We ran r2SCAN on Ba3SrS2H4 (space group Cm) and found that its mean distance from Ba to its 4 nearest neighbours is 2.737 Å and its mean distance from Sr to its 4 nearest neighbours is 2.631 Å.